Calculations on the reaction O-H* + HfCl4 → O-HfCl3* + HCl at a full inhibitor layer of iodoethane (bound by EtI → C2H5* + I*; 1.7 per nm²), less one molecule per cell, on non-crystalline HfO2 with 6.7 surface OH groups per square nanometer (1.19 nm² cell) with r2SCAN+rVV10 (remark: one patch of a glass that a learned potential made) yield a q_Bader of the reacting Hf atom at the transition state of 2.56 e and a q_Bader of the reacting Cl atom at the transition state of -0.49 e.